First-principles data

When Sc3TaCo4 (P4/mmm) (+2% biaxial strain in the (001) plane) is calculated with GGA-PBEsol, the atomic volume is 14.7 Å³ per atom.
We ran r²SCAN on C2H8ZnN2O4Te2 (P21/c) (at 8 GPa) (remark: doubtful) and found that its mh* (harmonic average over directions) is 0.819 m₀.
We ran MACE-MPA-0 (machine-learned potential) on CGe8Si3 (P3m1) and found that its atomic volume is 20.7 Å³ per atom.
When TiGeO4 (I-4m2) is calculated with r²SCAN, the density ρ is 4.627 g/cm³, the avg. NN distance rNN is 1.897 Å, the unit cell dimension a is 3.709 Å, the lattice parameter c is 9.628 Å and the mean distance d_avg of the 6 nearest atoms from the Ge site is 1.894 Å.
When InScZnO4 (indium scandium zinc oxide) (R3m) is calculated with AM05, the atomic volume is 12.6 Å³ per atom.
We ran r²SCAN on Pb2Cd4Se3Te3 (Cm) (remark: doubtful) and found that its mh* (harmonic average over directions) is 0.666 m₀.
We ran r²SCAN on SrMg2Sb2O8 (R-3) (+2.25% biaxial strain in the (0001) plane) and found that its mh* (harmonic average over directions) is 2.951 m₀, its strain-induced change in total energy is 7.374 meV/atom and its mean in-plane normal stress in the tension-positive convention is 4.031 GPa.
We ran GGA-PBEsol on the Co-Pt-Pd-Ni compound Co4PtPdNi2 (Cmmm) (at 10 GPa) and found that its D(E) averaged from about 0.2 eV below to about 0.2 eV above EF is 1.066 states/eV per atom, its spin polarization P close to the Fermi level is -71.04 %, its G_Hill is 129.6 GPa, its modulus of elasticity (Hill average) is 336.9 GPa, its highest spin magnetic moment among all atomic sites is 1.746 μ_B and its VRH Poisson's ratio is 0.300.